{"formula": "YSc4In2N7", "sg": "R3m, no. 160", "case": "(11-20) in-plane biaxial strain of -1%", "xc": "PET-OMAD-S (machine-learned potential)", "E_strain [meV atom⁻¹]": 3.088, "average in-plane stress (tensile positive) [GPa]": -4.150}
{"formula": "demicheleite-(I) (BiSI)", "case": "+3% axial strain in the [010] direction", "xc": "PET-OMAD-S+D3(BJ) (machine-learned potential)", "E_strain [meV atom⁻¹]": 2.318, "uniaxial stress (tension positive) [GPa]": 0.881}
{"formula": "Mg2Cd4Se3Te3", "sg": "P3m1", "case": "-0.8% uniaxial strain along [11-20]", "xc": "MACE-MPA-0+D3(BJ) (machine-learned potential)", "E_strain [meV atom⁻¹]": 0.217, "uniaxial stress (tension positive) [GPa]": -0.279}
{"formula": "HfSiC2", "sg": "P63mc, no. 186", "case": "(10-10) in-plane biaxial strain of +0.5%", "xc": "DFT-PBEsol", "E_strain [meV atom⁻¹]": 0.615, "average in-plane stress (tensile positive) [GPa]": 1.568}
{"formula": "Pb2SSe", "sg": "R-3m, no. 166", "case": "(0001) in-plane biaxial strain of -1.5%", "xc": "DFT-PBE", "E_strain [meV atom⁻¹]": 3.127, "average in-plane stress (tensile positive) [GPa]": -1.164}
{"formula": "ZnGeO3 ilmenite", "case": "(10-10) in-plane biaxial strain of +1%", "xc": "PET-OMAD-S (machine-learned potential)", "E_strain [meV atom⁻¹]": 1.698, "average in-plane stress (tensile positive) [GPa]": 2.706}
{"formula": "K3Ca2SbO6", "sg": "Fddd", "case": "-3.6% uniaxial strain along [010]", "xc": "DFT-PBEsol", "E_strain [meV atom⁻¹]": 8.750, "uniaxial stress (tension positive) [GPa]": -5.341}
{"formula": "CsH2AsO4", "sg": "P21/m, no. 11", "case": "-0.5% axial strain in the [100] direction", "xc": "DFT-PBE", "E_strain [meV atom⁻¹]": 0.138, "uniaxial stress (tension positive) [GPa]": -0.324}
{"formula": "In3Ga2AlN6", "sg": "Cm, no. 8", "case": "+1% axial strain in the [001] direction", "xc": "GFN1-xTB (tight binding)", "E_strain [meV atom⁻¹]": 0.392, "uniaxial stress (tension positive) [GPa]": 0.864}
{"formula": "SnSiO4", "sg": "Cc", "case": "+2.4% uniaxial strain along [010], other dimensions held", "xc": "rigid-ion Morse (force field)", "remark": "doubtful: it relaxed to a cell whose proportions differ from the given one's by over 8%", "E_strain [meV atom⁻¹]": 2.433, "uniaxial stress (tension positive) [GPa]": 1.941}
{"formula": "LaLuO3", "sg": "P3m1, no. 156", "case": "(0001) in-plane biaxial strain of +1.2%", "xc": "DFT-PBE", "E_strain [meV atom⁻¹]": 3.205, "average in-plane stress (tensile positive) [GPa]": 3.002}
{"formula": "Sn3Ge2", "sg": "P4/mbm, no. 127", "case": "-0.5% axial strain in the [110] direction", "xc": "GFN1-xTB (tight binding)", "E_strain [meV atom⁻¹]": 0.107, "uniaxial stress (tension positive) [GPa]": -0.388}
{"formula": "ZrTi4N5", "sg": "I4/m, no. 87", "case": "+1.2% axial strain in the [100] direction", "xc": "PET-MAD-S 1.6 (machine-learned potential)", "E_strain [meV atom⁻¹]": 1.744, "uniaxial stress (tension positive) [GPa]": 4.708}
{"formula": "TaAs", "sg": "I41md, no. 109", "case": "(001) in-plane biaxial strain of -2.25%", "xc": "DFT-PBE", "remark": "doubtful", "E_strain [meV atom⁻¹]": 17.57}
{"formula": "Ca3FeN3", "sg": "P63/m, no. 176", "case": "+1% (0001) biaxial strain, out-of-plane dimension fixed", "xc": "SevenNet-0 (machine-learned potential)", "E_strain [meV atom⁻¹]": 1.533, "average in-plane stress (tensile positive) [GPa]": 1.424}
{"formula": "β-InSe", "case": "(0001) in-plane biaxial strain of +1.5%", "xc": "MACE-MPA-0+D3(BJ) (machine-learned potential)", "E_strain [meV atom⁻¹]": 3.511, "average in-plane stress (tensile positive) [GPa]": 1.191}
{"formula": "Y2InN3", "sg": "P-3m1, no. 164", "case": "-1% axial strain in the [0001] direction", "xc": "DFT (LDA)", "E_strain [meV atom⁻¹]": 1.284, "uniaxial stress (tension positive) [GPa]": -2.915}
{"formula": "HfWTi2Si4", "sg": "Pm", "case": "-0.8% uniaxial strain along [100]", "xc": "PET-MAD-S 1.6 (machine-learned potential)", "E_strain [meV atom⁻¹]": 0.825, "uniaxial stress (tension positive) [GPa]": -2.241}
{"formula": "AgBiCr2O8", "sg": "I-4, no. 82", "case": "+5.4% shear deformation between [100] and [001]", "xc": "DFT-PBEsol", "E_strain [meV atom⁻¹]": 3.160, "shear stress [GPa]": 1.515}
{"formula": "Mg2SSe", "sg": "P-4m2, no. 115", "case": "(001) in-plane biaxial strain of +1.2%", "xc": "DFT (LDA)", "E_strain [meV atom⁻¹]": 0.809, "average in-plane stress (tensile positive) [GPa]": 0.504}
{"formula": "BiSbSe3", "case": "nanosheet, isotropic in-plane strain of +0.75%", "xc": "DFT-PBEsol", "E_strain [meV atom⁻¹]": 0.822, "average in-plane stress (tensile positive) [N/m]": 0.646}
{"formula": "CdSnTe2", "sg": "Cmmm, no. 65", "case": "+1.5% shear deformation between [010] and [001]", "xc": "DFT-PBE", "E_strain [meV atom⁻¹]": 0.331, "shear stress [GPa]": 0.231}
{"formula": "SiGe7", "sg": "Amm2", "case": "+3.6% shear strain between [100] and [010]", "xc": "DFT-PBE", "E_strain [meV atom⁻¹]": 3.219, "shear stress [GPa]": 1.260}
{"formula": "WSSe", "case": "sheet, -1.5% biaxial strain in its plane", "xc": "DFT-PBE", "E_strain [meV atom⁻¹]": 7.030, "average in-plane stress (tensile positive) [N/m]": -2.486}